Calculated properties

When the neutral Mn vacancy in tetragonal Fe2MnAl intermetallic (space group No. 107) (manganese-rich environment) is calculated with r2SCAN meta-GGA, the E_f is 1.4 eV.
When a C dopant on a N site next to a Si dopant on an Al site in wurtzite AlN (space group No. 186) is calculated with HSE06 hybrid DFT, the (+1/+2) CTL above the VBM is 0.06 eV, the (+1/+2) CTL below the CBM is 5.54 eV, the (0/+1) CTL above the VBM is 0.94 eV and the (0/+1) CTL below the CBM is 4.66 eV.
We ran r2SCAN+U on monoclinic CaGe2VO7 (001) (space group No. 5) (top layer O, then Ge, from the bulk band edges) and found that its IP is 5.6 eV.
When a statistically disordered mixed crystal of Co2Mn0.75Ti0.25Sn (space group No. 225) is calculated with r2SCAN meta-GGA, the average magnitude of the local Co spin moment (atomic spheres) is 1.07 μ_B, the average magnitude of the local Mn spin moment (atomic spheres) is 3.46 μ_B and the average magnitude of the local Ti spin moment (atomic spheres) is 0.44 μ_B.
When Ge vacancy in SrGe2P2 (space group P42mc) (site 4e at 0.33 0.5 0.37, in the growth that favours it most) is calculated with r2SCAN with HSE06 band edges (remark: further charges may be stable), the ΔH_f (E_F = E_VBM + E_g/2) is 1.27 eV.
When monoclinic Ge2MoO6 (110) (space group No. 15) (top layer Ge, then 3 O, from the bulk band edges) is calculated with HSE06 hybrid DFT, the CBM depth below vacuum is 4.9 eV.
When a native Si interstitial in Zn2SiO4 phase II is calculated with r2SCAN with HSE06 band edges (remark: further charges may be stable), the (+2/+4) CTL above the VBM is 2.30 eV, the (+2/+4) CTL below the CBM is 2.43 eV, the (0/+2) CTL above the VBM is 4.02 eV and the (0/+2) CTL below the CBM is 0.72 eV.
When a Li dopant on a Zn site in monoclinic magnesium zinc oxide (Mg4ZnO5) (space group No. 12) (at the defect's most favorable μ limit) is calculated with r2SCAN with HSE06 band edges (remark: further charges may be stable), the defect formation energy of the 0 charge state for E_F at the valence band edge is 1.15 eV and the defect formation energy of the -1 charge state for E_F at the valence band edge is 1.93 eV.
We ran r2SCAN meta-GGA on a (11-20)-oriented surface of hexagonal Y3Rh2AgIn3 intermetallic (space group No. 189) (top layer 2 Y, then In and, on the other side, top layer Y, then Rh2Ag) and found that its surface energy averaged over both terminations is 1.27 J/m² and its mean tensile surface stress averaged over in-plane directions is 0.5 N/m.
When the O vacancy in triclinic Lu2Ge2O7 (space group No. 2) (2i site at (0.04, 0.9, 0.64), under the growth conditions most favorable for the defect) is calculated with r2SCAN with HSE06 band edges (remark: further charges may be stable), the ΔH_f (E_F = E_VBM + E_g/2) is 0.62 eV.
When a Cl dopant on an O site in triclinic InSeO4H (space group No. 2) (Wyckoff position 2i (0.35, 0.88, 0.31)) is calculated with r2SCAN with HSE06 band edges, the 300 K emission peak width (FWHM) for capture of a VBM hole by the 0 charge state is 0.84 eV.
We ran r2SCAN with HSE06 band edges on the I vacancy in orthorhombic PbOHI (space group No. 62) (reservoirs: phases into which the host would decompose) and found that its ΔH_f (E_F = E_VBM + E_g/2) is 0.52 eV.
We ran HSE06 hybrid DFT on Al on Si's site next to F on O's site in ZrSiO4 (space group I41/amd) and found that its E_bind for Al_Si[0] + F_O[+1] ⇌ (Al_Si-F_O)[+1] (positive = bound) is 0.63 eV, its E_bind for Al_Si[-1] + F_O[+1] ⇌ (Al_Si-F_O)[0] (positive = bound) is 1.04 eV and its E_bind for Al_Si[-1] + F_O[0] ⇌ (Al_Si-F_O)[-1] (positive = bound) is 0.70 eV.
When the dilute limit of Cu doping in KSbO3-type Ir3La3O11 is calculated with r2SCAN meta-GGA (remark: it replaces Ir), the solution energy referenced to the solute chemical potential at saturation is 0.83 eV, the volume change of the host lattice is -2.5 Å³ per solute atom and the solute magnetic moment is 0.6 μ_B.
We ran HSE06 hybrid DFT on a Sn dopant on a Ga site next to a Zn dopant on a Ga site in zinc-blende GaAs and found that its spin magnetic moment in the 0 charge state is 0 μ_B.
We ran DD-RSH-CAM on a F dopant on a S site in orthorhombic Hf2N2S (space group No. 71) and found that its (0/+1) CTL above the VBM is 2.76 eV, its (0/+1) CTL below the CBM is 0.76 eV, its (-1/0) CTL above the VBM is 3.08 eV and its (-1/0) CTL below the CBM is 0.45 eV.
We ran r2SCAN with HSE06 band edges on a H dopant on a N site in α-Si3N4 (space group No. 159) (Wyck. 2a, frac. coords. 0 0 0.29) (remark: further charges may be stable) and found that its number of unpaired electrons per defect of charge +2 is 0.00, its number of unpaired electrons per defect of charge 0 is 0.00, its number of unpaired electrons per defect of charge -1 is 1 and its number of unpaired electrons per defect of charge -2 is 0.00.
We ran r2SCAN meta-GGA on Th2Pd2In (space group P4/mbm) and found that its electronic density of states N(E_F) with SO coupling is 0.68 per eV per atom.
When a native H interstitial in β-KBH4 (reservoirs: phases into which the host would decompose) is calculated with r2SCAN with HSE06 band edges, the defect formation energy of the +1 charge state for E_F at the valence band edge is -1.28 eV, the defect formation energy of the 0 charge state for E_F at the valence band edge is 2.78 eV and the defect formation energy of the -1 charge state for E_F at the valence band edge is 7.21 eV.
When interstitial H in CdZnGe2P4 (space group I-4) is calculated with r2SCAN with HSE06 band edges, the 300 K emission peak width (FWHM) for capture of a VBM hole by the -1 charge state is 0.29 eV.
We ran r2SCAN+rVV10 on SnSe (space group Cmcm) and found that its energy cost of exfoliation per unit area (ΔE_exf) is 12.0 meV Å⁻², its energy cost per atom of exfoliating a layer is 70 meV atom⁻¹ and its exfoliation energy from a more stable stacking is 26.8 meV Å⁻².
When a neutral Mn vacancy in Mn3ZnC (space group Pm-3m) (Mn-rich) is calculated with r2SCAN meta-GGA, the formation energy before relaxation is 2.17 eV and the ΔM_net is -3.9 μ_B.
We ran r2SCAN meta-GGA on a (001)-oriented surface of tetragonal calcium platinum silicide (CaPtSi3) (space group No. 107) (top layer Pt, then 2 Si) and found that its work function is 4.7 eV.
When Sr vacancy in Sr3Sc2O6 (space group I4/mmm) (site 4e at 0 0 0.18, in the growth that favours it most) is calculated with r2SCAN with HSE06 band edges (remark: further charges may be stable), the defect formation energy of the -1 charge state for E_F at the valence band edge is 3.65 eV and the defect formation energy of the -2 charge state for E_F at the valence band edge is 4.46 eV.